DFT results

Q: What does PET-OMat-S (machine-learned potential) give for Mg3PbSe4 (Pm-3m, no. 221)?
A: The speed of sound (shear waves, polycrystal) is 2.573 km/s and the ΘD (elastic) is 295.9 K.

Task: estimate the PBEsol result for Mg3ZnO4 (P4/mmm, no. 123) (biaxial ε∥ = -2.4%, (001) plane).
Answer: speed of sound (shear waves, polycrystal) 5.096 km/s and ΘD (elastic) 803.2 K